HSE06@PBE gives a zinc silicon nitride(11-20) slab (R3m) (9.2 Å thick layer) a CBM depth below vacuum of 3.82 eV.

PBE+D3(BJ) predicts that an ultrathin sheet of SnGeS2Se2 (Pm) (1L) has a calculated Eg (direct) of 0.445 eV.

DFT (PBE) gives a Cd5S3Te2(100) slab (I-4m2) (6.6 Å thick layer) an IP of 5.18 eV.

r2SCAN meta-GGA predicts that Re substituting for W (next to 6 Ge and 4 Si) in WSiGe (Pmmn) (1 in 8) has a density of states within about 0.4 eV of the Fermi energy of 0.165 states/eV per atom.

rev-vdW-DF2 gives α-PbO (P4/nmm) a direction-averaged hole mass mh (harmonic mean) of 3.061 m0.

DFT (PBE) predicts that a Se substitutional on As in GaAlAsSb (R3m) (+2% biaxial strain in the (0001) plane (indexed on the ordered cell), 1 in 7) has a cell length a of 4.307 angstrom, a c lattice constant of 20.68 angstrom, an average of the 4 shortest interatomic distances from the doping site of 2.674 angstrom and a relative change in volume per atom of 0.503 %.

r2SCAN meta-GGA gives CoIrNi2Si8 (C2/m) a density of states within about 0.4 eV of the Fermi energy of 0.182 states/eV per atom.

PET-OMat-S (machine-learned potential) predicts that the (001) surface of CaWO4 (I41/a) (11.5 Å film) has a surface energy γ of 0.41 J m⁻².

PBE+D3(BJ) predicts that a Se substitutional on S (site 3 of 6) in PdZrWS6 (Cm) (1 out of 18) has a density of states within about 0.4 eV of the Fermi energy of 0.205 states/eV per atom.

HSE06@PBE gives a F substitutional on S (site 2 of 2) in aluminum thiophosphate (P222) (1 out of 16) a calculated largest gap near EF of 1.844 eV, a calculated energy gap between occupied and unoccupied states of 1.558 eV, a cell spin magnetic moment of 1 μ_B and a maximum site-projected spin moment of 0.201 μ_B.

rVV10 predicts that ThCo2Si2 (I4/mmm) (remark: doubtful: it includes the strain energy of another functional's geometry) has an E_f of -0.71 eV per atom.

PET-OMat-S+D3(BJ) (machine-learned potential) gives a neutral Br-site vacancy in FeOCl-type zirconium nitride bromide (24-atom supercell, elemental reference states) an E_f of 3.27 eV.

DFT-LDA gives the (100) surface of ZrTiGe2Si2 (C2) (6.6 Å film) a density of states within about 0.2 eV of the Fermi energy of 0.598 states/eV per atom.

WC predicts that a neutral Se-site vacancy in Pb3S2Se (P-3m1) (simulation box of 36 atoms) has a calculated largest gap near EF of 0.201 eV and a calculated energy gap between occupied and unoccupied states of 0.201 eV.

DFT (PBE) gives In2BrI (C2/m) (remark: doubtful: it includes the strain energy of another functional's geometry) an E_f of -0.64 eV per atom.

DFT (PBEsol) predicts that the (100) surface of Ag2GeO3 (Pmmn) (7.6 Å film) has a surface energy γ of 0.68 J m⁻².

revPBE predicts that Sr3ZrSn2O9 (Cmmm) (remark: doubtful: it includes the strain energy of another functional's geometry) has an E_f of -2.37 eV per atom.

MACE-MPA-0 (machine-learned potential) gives Lu2AlGaO6 (R3) a GH of 76.77 GPa, a VRH-averaged elastic modulus E of 196.7 GPa, a highest zone-center phonon frequency of the computed cell of 657.0 1/cm, a mixing energy relative to LuAlO3 and LuGaO3 in the R3c structure of 7.686 meV per atom, a Hill-averaged Poisson ratio of 0.281 and an isotropic aggregate VP of 5.552 km s⁻¹.

DFT (PBEsol) predicts that a neutral Ge-site vacancy (site 6 of 6) in Ge3Si (P3m1) (Ge-rich limit, 32-atom supercell) (remark: doubtful) has an E_f of 2.35 eV.

HSE06@PBE predicts that 3R-molybdenum disulfide has a calculated electronic band gap of 1.38 eV.

DFT (PBE) predicts that a neutral Se-site vacancy (3-fold site) in a sheet of Sb2Se2Te (in-plane strain εxx = εyy = +1.5%, 35 atoms per cell) (remark: doubtful) has a CBM depth below vacuum of 4.17 eV.

DFT-LDA gives Sn substituting for Sb in InAlAsSb (P3m1) (1 in 9) a substitution energy E_sub of 0.51 eV.

PET-OMat-S (machine-learned potential) predicts that InGaAlAs3 (P3m1) has a GH of 32.30 GPa, a VRH-averaged elastic modulus E of 81.46 GPa, an elastic stiffness constant C11 of 104.4 GPa, an elastic stiffness constant C12 of 34.52 GPa, an elastic stiffness constant C13 of 29.64 GPa and an elastic stiffness constant C33 of 114.5 GPa.

vdW-DF2 predicts that rock salt nickel oxide (remark: doubtful) has a density of states within about 0.4 eV of the Fermi energy of 0.910 states/eV per atom.